- the reaction CH3N(CH3)CH2CH2NCH3* → CH3N(CH3)CH2CHNCH3* + H* on Al-terminated NiAl(100): rev-vdW-DF2 C-H distance in the transition state (breaking bond) 1.79 Å, magnitude of the transition state's imaginary frequency (rigid slab) 509 cm-1, net Bader charge on the adsorbate in the transition state -1.28 e, zero-point correction to the forward barrier -0.19 eV
- the reaction CH3CH2OH* → CH3CHOH* + H* on Ru(0001) precovered with 2.0 CH2CHCHCH2 per nm², 1.02 nm² cell: rev-vdW-DF2 C-H distance in the transition state (breaking bond) 1.50 Å, magnitude of the transition state's imaginary frequency (rigid slab) 918 cm-1, net Bader charge on the adsorbate in the transition state -0.19 e, zero-point correction to the forward barrier -0.16 eV
- the reaction Sc(Me-amd)3* → Sc(CH3NC(CH3)NCH2)(Me-amd)2* + H* on Al/Sc-terminated Al3Sc(111) precovered with 3.4 C2H5 per nm², 2.03 nm² cell, Me-amd: N,N'-dimethylacetamidinate: rev-vdW-DF2 C-H distance in the transition state (breaking bond) 1.65 Å, magnitude of the transition state's imaginary frequency (rigid slab) 937 cm-1, net Bader charge on the adsorbate in the transition state -1.30 e, zero-point correction to the forward barrier -0.21 eV
- reaction Rh(acac)3* + O* → Rh(CH3C(O)CHC(CH2)O)(acac)2* + OH* on Rh(211) precovered with 5.6 O per nm², 1.78 nm² cell, acac: acetylacetonate: rev-vdW-DF2 C-H distance in the transition state (breaking bond) 1.33 Å, H-O distance in the transition state (forming bond) 1.24 Å, magnitude of the transition state's imaginary frequency (rigid slab) 1166 cm-1, net Bader charge on the adsorbate in the transition state -0.32 e, zero-point correction to the forward barrier -0.15 eV